Simulation summary

Calculations on the reaction Ir(Me-amd)(CO)2* → Ir(Me-amd)(CO)* + CO* on Al/Ir-terminated IrAl(110) (Me-amd: N,N'-dimethylacetamidinate) with harmonic transition-state theory on RPBE//rev-vdW-DF2 yield a base-10 logarithm of the forward reaction rate constant in s⁻¹ at 200 °C of 13.0, a base-10 logarithm of the forward reaction rate constant in s⁻¹ at 300 °C of 13.1, a base-10 logarithm of the forward reaction rate constant in s⁻¹ at 400 °C of 13.1, a base-10 logarithm of the per-site reverse rate constant in s⁻¹ at 300 °C and unit coverages of 5.3 and a log10 of the reaction probability per incident gas molecule at 300 °C of -0.5. With harmonic transition-state theory on r²SCAN+rVV10//rev-vdW-DF2, we obtain for the reaction RuCp2* + O* → Ru(cyclo[CCHCHCHCH])(Cp)* + OH* on Ru(0001) precovered with 5.0 O per nm² (in-plane cell area 1.59 nm²) (remark: the same calculation in rev-vdW-DF2 missed its lab check on clean surfaces' barriers; only an estimate, as no saddle converged; may be too fast, as any rise to the separated fragments isn't counted) a lg(kf/s⁻¹) at 200 °C, site-normalised, unit coverages of 4.5, a lg(kf/s⁻¹) at 300 °C, site-normalised, unit coverages of 5.9 and a lg(kf/s⁻¹) at 400 °C, site-normalised, unit coverages of 6.9. With harmonic transition-state theory on RPBE//rev-vdW-DF2, we obtain for the reaction SiN(CH3)2* → N(CH3)2* + Si* on Si-terminated ZrSi2(021) (axes c < a < b) a base-10 logarithm of the forward reaction rate constant in s⁻¹ at 200 °C of -1.0, a base-10 logarithm of the forward reaction rate constant in s⁻¹ at 300 °C of 1.2, a base-10 logarithm of the forward reaction rate constant in s⁻¹ at 400 °C of 2.7 and a base-10 logarithm of the per-site reverse rate constant in s⁻¹ at 300 °C and unit coverages of 3.1. Calculations on the reaction OSiO* → SiO* + O* on Al-terminated RuAl(100) with harmonic transition-state theory on optB88-vdW//rev-vdW-DF2 (remark: the same calculation in rev-vdW-DF2 missed its lab check on barriers) yield a base-10 logarithm of the forward reaction rate constant in s⁻¹ at 200 °C of -2.2, a base-10 logarithm of the forward reaction rate constant in s⁻¹ at 300 °C of 0.3, a base-10 logarithm of the forward reaction rate constant in s⁻¹ at 400 °C of 2.1 and a base-10 logarithm of the per-site reverse rate constant in s⁻¹ at 300 °C and unit coverages of 9.1.